{"compound": "amorphous oxide of In and Zn in the atomic ratio 5:1", "system": "In atom (with a share of the trapped electrons; neighbours O at 2.10, 2.17 and 2.23 Å; nearest metal Zn at 2.71 Å; 3.84 Å from the defect) at interstitial H (charge -1; as a hydroxyl; nearest metals Zn at 2.4 Å, Zn at 2.4 Å, Zn at 2.5 Å, In at 2.5 Å and In at 3.1 Å)", "method": "r2SCAN meta-GGA", "remark": "not checked against measurements; a learned potential made the glass; metals trap two of the electrons, and in HSE06 such forms are almost never as stable as charge +1; includes a lasting rearrangement of the glass; without the cell's charged background, about 0.2 eV higher per unit of positive charge; with the core hole its sign may differ", "initial-state In 1s core-level shift (CLS) from the mean In binding energy in the defect-free film [eV]": 0.57, "In 1s BE shift (initial state only, same atom, defective minus pristine) [eV]": 0.21}
{"compound": "3C-SiC", "space_group": "F-43m", "system": "interstitial Co, charge +1, 2 unpaired electrons", "method": "r2SCAN meta-GGA", "distance between Co and its nearest C neighbour [Å]": 1.82, "Co–C stretching force constant for the nearest C atom [eV/Å²]": 15.5, "Co–C distance (2nd to 4th nearest C atoms) [Å]": 2.03, "Co–C stretching force constant for the 2nd to 4th nearest C atoms [eV/Å²]": 10.1, "cobalt–silicon distance for the 3 closest silicon neighbors [Å]": 2.23, "radial force constant kr between Co and each of its 3 nearest Si neighbours [eV/Å²]": 7.2}